* trigonal Cs2RbNa15As6 (P31m): PBEsol atomic volume 30 Å3/atom
* tetragonal GaAl4As2Sb3(100) surface (I-4m2), d_slab = 4.2 Å: LDA conduction band minimum below the vacuum level 4.2 eV